Computed values

| Crystal | Case | Theory | Remark | Nearest Ti neighbor distance of the S solute [Å] | Nearest Si neighbor distance of the S solute [Å] | on-site moment of the S solute by Hirshfeld population analysis [μB] | V_Voronoi of the S solute [Å³] |
|---|---|---|---|---|---|---|---|
| S substituting for Si at the coincidence interface of C54 TiSi2(001) with Ti-terminated TiN(111) | most stable site, one solute atom per 1.38 nm², matched at 7:19 surface cells, rotated by 4.2°, TiN strained by -3.1% and -3.6%, with a the shortest axis and c the longest | r2SCAN | an idealized interface, with no sites tried inside the TiN; may not be fully relaxed; the host has moments that may be an artifact; the interface was relaxed in a higher electronic state | 2.41 | 2.48 | 0.00 | 14.1 |